Calculated properties

Task: estimate the LAK result for spinel CdAl2O4 (Fd-3m).
Answer: calculated smallest direct gap 3.638 eV

Task: estimate the RPBE result for RuTiAs (P-62m) (at a pressure of 2 GPa).
Answer: volume 15.3 Å³ per atom